Al2AgTi (P4mm), V_Al^0 (next to 8 Al and 4 Ti), 32 atoms per supercell, pure elements as reference | DFT (r2SCAN) | ΔEf 1.7 eV
TaCuRb2S4 (Fddd), Ta_Cu^0, 32 atoms per supercell, pure elements as reference | PET-OMat-S (machine-learned potential) | ΔEf 1.3 eV
ordered Hf0.75Zr0.25Ru (Pmmm), V_Ru^0 (next to 6 Hf and 2 Zr), 32 atoms per supercell, pure elements as reference | DFT (r2SCAN) | ΔEf 2.4 eV
B2 W0.5Mo0.5, V_W^0, Mo-rich case, periodic cell with 32 atoms | hybrid DFT (HSE06) (remark: doubtful: it includes the strain energy of another functional's geometry) | ΔEf 4.2 eV
PtLaSi2 (Cmcm), V_Si^0 (3-fold site), 32 atoms per supercell, pure elements as reference | DFT (PBEsol) | ΔEf 2.1 eV
Rh6WV (P-6m2), N_i^0, 24 atoms per supercell, pure elements as reference | DFT (r2SCAN) | ΔEf 1.4 eV
SrRhAuGa2 (P4/nmm), neutral Rh-on-Au antisite, 30-atom cell, from the pure elements | BEEF-vdW (remark: doubtful: it includes the strain energy of another functional's geometry) | ΔEf -0.4 eV
InZn2Au2 (P4/mbm), In_Zn^0, 30 atoms per supercell, pure elements as reference | r2SCAN+D3(BJ) (remark: doubtful: it includes the strain energy of another functional's geometry) | ΔEf 0.2 eV
Ge4Si11C (Pm), V_Si^0 (site 6 of 11), 32 atoms per supercell, pure elements as reference | DFT (r2SCAN) | ΔEf 1.6 eV
MgCdZnO3 (P-4m2), neutral Zn vacancy, 48-atom cell, from the pure elements | DFT (PBEsol) | ΔEf 5.9 eV
ordered MoS0.25Te1.75 (P1), V_Mo^0 (site 4 of 4), 24 atoms per supercell, pure elements as reference | hybrid DFT (HSE06) (remark: doubtful: it includes the strain energy of another functional's geometry) | ΔEf 3.6 eV
SnGa4In3Ba2 (P-4m2), In_Ga^0 (site 3 of 3), 30 atoms per supercell, pure elements as reference | r2SCAN+D3(BJ)-ATM+SOC (remark: doubtful: it includes the strain energy of another functional's geometry) | ΔEf 0.0 eV
Mg2LaSi2 (P4/mmm), neutral Si-on-Mg antisite, 40-atom cell, from the pure elements | DFT (r2SCAN) | ΔEf 1.2 eV
Al3In3P4Sb2 (P1), Sb_i^0, 48 atoms per supercell, pure elements as reference | SevenNet-l3i5 (machine-learned potential) | ΔEf 2.3 eV
HfSn3O8 (Immm), neutral O vacancy (site 1 of 3), 24-atom cell, from the pure elements | DFT (PBEsol) | ΔEf 4.2 eV
Ag2CuAl4 (Imm2), neutral Al vacancy (next to 2 Ag and 10 Al), 35-atom cell, from the pure elements | r2SCAN+D4 (remark: doubtful: it includes the strain energy of another functional's geometry) | ΔEf 0.6 eV
CaYSe2F (P4/nmm), neutral Y-on-Ca antisite, 30-atom cell, from the pure elements | r2SCAN+D3(BJ)-ATM | ΔEf -1.2 eV
Zn3Hf5 (P4/mmm), V_Zn^0 (8-fold site), Hf-rich case, periodic cell with 32 atoms | PET-OMAD-S (machine-learned potential) | ΔEf 1.1 eV
Al2InBN4 (P-42m), V_N^0, 32 atoms per supercell, pure elements as reference | DFT (PBEsol) (remark: doubtful) | ΔEf 2.5 eV
K2CdPbO4 (P2/m), neutral K vacancy (site 1 of 2), 32-atom cell, from the pure elements | SevenNet-0 (machine-learned potential) | ΔEf 2.5 eV
ScZrPSe (R3m), neutral Se interstitial, 52-atom cell, from the pure elements | r2SCAN+D3(BJ) | ΔEf 2.9 eV
TaZr3Y3N8 (R-3m), Ta_Zr^0, 30 atoms per supercell, pure elements as reference | r2SCAN+rVV10 | ΔEf 1.7 eV
In2GaAl2As5 (Imm2), neutral Li interstitial, 30-atom cell, from the pure elements | DFT (r2SCAN) (remark: doubtful) | ΔEf 0.4 eV
ordered W0.25Mo0.75S0.75Se1.25 (Cm), S_Mo^0 (next to 2 S and 4 Se), 24 atoms per supercell, pure elements as reference | r2SCAN+rVV10 (remark: doubtful: it includes the strain energy of another functional's geometry) | ΔEf 5.6 eV
SnAl2O5 (Cmcm), V_Sn^0, 48 atoms per supercell, pure elements as reference | DFT (r2SCAN) | ΔEf 11.2 eV
Y3CuAl3Ge2 (P31m), neutral Al vacancy, 27-atom cell, from the pure elements | DFT (PBEsol) | ΔEf 1.7 eV
SrMgGaGe2 (I-4m2), neutral Ge vacancy, 25-atom cell, from the pure elements | mBEEF (remark: doubtful: it includes the strain energy of another functional's geometry) | ΔEf 0.5 eV
MoTaSSe3 (P3m1), V_Ta^0 (next to 3 S and 3 Se), 48 atoms per supercell, pure elements as reference | optB88-vdW (remark: doubtful: it includes the strain energy of another functional's geometry) | ΔEf 4.1 eV
AlTa4S8 (I-4m2), N_i^0, 26 atoms per supercell, pure elements as reference | hybrid DFT (HSE06) (remark: doubtful: it includes the strain energy of another functional's geometry) | ΔEf 1.7 eV
ordered Mg0.5Zn0.5O (Cmmm), V_Zn^0 (site 2 of 2), 24 atoms per supercell, pure elements as reference | DFT (LDA) (remark: doubtful: it includes the strain energy of another functional's geometry) | ΔEf 4.5 eV
Cd7STe6 (R3m), V_Te^0 (site 5 of 6), 42 atoms per supercell, pure elements as reference | DFT (r2SCAN) | ΔEf 2.8 eV
ScYLa2 (Cm), V_Y^0, 36 atoms per supercell, pure elements as reference | hybrid DFT (HSE06) (remark: doubtful: it includes the strain energy of another functional's geometry) | ΔEf 1.2 eV